Calculated properties

Formula	Symmetry	System	Method	Remark	Position of the highest filled 4f level by r2SCAN+U [eV]	Position of the lowest empty 4f level by r2SCAN+U [eV]
TbRhO$_3$	No. 62	U: 5, valence: 3	r2SCAN+U, with Tb³⁺ and U = 5 eV	-	-1.9	4.3
PrEr$_3$S$_6$	No. 11	U: 5, valence: 3, element: Pr	r2SCAN+U, with Pr³⁺ and U = 5 eV	with that U on Pr alone	-3.8	2.3